Simulation summary

Cu3O4Sn [I4mm] by r2SCAN+D3(BJ) → volume 14.1 Å³ per atom
CuMnNiGeO6 [R3] by PET-OMat-S (machine-learned potential) (remark: not the ground state) → volume 10.0 Å³ per atom
CrPd4 [I4/m] by r2SCAN (remark: not the ground state) → volume 14.8 Å³ per atom
LiBaSr3Bi3O12 [R-3m] by MACE-MPA-0+D3(BJ) (machine-learned potential) → volume 14.9 Å³ per atom